DFT results

MS2 predicts that TaVS8 (P422) (on the lattice of TaNbS8) has a calculated band gap of 0.0 eV.
r²SCAN gives Mo3Zr2N5 (R-3m) a calculated band gap of 0.0 eV.
r²SCAN predicts that Ca3H2I4 (I4/mmm) (at 1.5 GPa) has a calculated band gap of 2.7 eV.
HSE06@PBE gives HfSSe (C2/m) a calculated band gap of 1.2 eV.